Calculations on KO12Sr3Ta4 (No. 187) with DFT (r2SCAN) (remark: only rough, in a semimetal) yield a ratio of the second-largest to the largest principal plasma energy of 0.30.